Computed values

* Pt1 Rh1 V1 W1 (space group Pmmm): GGA-PBEsol density of states within about 0.2 eV of the Fermi level 0.542 states/eV per atom, mean Fermi velocity 5.853 10⁵ m/s
* Al4 Cu1 Rh3 (space group P4/mmm): r²SCAN density of states within about 0.2 eV of the Fermi level 0.213 states/eV per atom